DFT results

Formula  Case  Method  Remark  Softest optical mode frequency at Γ (48 atoms per cell, LO-TO splitting not included) [cm^-1]  Highest optical phonon frequency at q = 0 (48-atom cell, no non-analytical correction) [cm^-1]
anatase TiO<sub>2</sub> co-doped with 1 Zn and 2 Ta on Ti sites per 16 formula units  minimum-energy configuration among those examined, no residual stress, sp. gr. P-4m2  GGA-PBEsol  not checked against measurements  58  847